Q: What does r2SCAN+U give for the KNiIO<sub>6</sub> (11-20) surface [P312] (spin-restricted)?
A: The E<sub>surf</sub> is 0.86 J m⁻².

Task: estimate the hybrid DFT (HSE06) result for Ce<sub>2</sub>InO<sub>2</sub> [I4/mmm].
Answer: calculated E<sub>gap</sub> 0.00 eV

Q: What does DFT-PBEsol give for MgV<sub>47</sub>N<sub>24</sub> [Cm]?
A: The average volume per atom is 10.2 Å^3/atom.

Q: What does DFT (r2SCAN) give for TiTaRu<sub>2</sub> [Fm-3m]?
A: The bulk modulus B<sub>0</sub> is 251 GPa.

Task: estimate the r2SCAN+rVV10 result for a neutral O vacancy in Sc<sub>2</sub>In<sub>4</sub>O<sub>9</sub> [P-3c1] (μ_O at the O-rich limit).
Answer: formation energy 4.63 eV

Task: estimate the r2SCAN+rVV10 result for Heusler Ni<sub>2</sub>TaGa.
Answer: net magnetic moment μ 0.00 μB/atom

Q: What does r2SCAN+D4 give for the (22-1) surface of VTe2I2 [C2/m]?
A: The E<sub>surf</sub> is 0.18 J m⁻².

Task: estimate the DFT (r2SCAN) result for the Mn<sub>2</sub>Ga<sub>2</sub>Si (0001) surface [P-3m1].
Answer: E<sub>surf</sub> 1.35 J m⁻²

Task: estimate the B3LYP result for Y<sub>8</sub>V<sub>7</sub>O<sub>28</sub>(PO<sub>4</sub>) [I-4].
Answer: D<sub>calc</sub> 4.66 g/cm3 and signed distance to the hull of all other phases (positive above) 63 meV per atom

Task: estimate the DFT (r2SCAN) result for the (001) surface of HfFeSi2 [Immm].
Answer: E<sub>ad</sub> of F using r²SCAN -1.988 eV

Q: What does r2SCAN+rVV10 give for ErFeB [P4/nmm]?
A: The D<sub>calc</sub> is 8.59 g/cm3, the signed distance to the hull of all other phases (positive above) is 49 meV per atom and the density of states at the Fermi level is 0.53 per eV per atom.

Q: What does DFT (r2SCAN) give for ordered Mg<sub>0.25</sub>Cd<sub>0.25</sub>Zn<sub>0.5</sub>S [Pc]?
A: The optical dielectric constant calculated with r2SCAN is 4.93.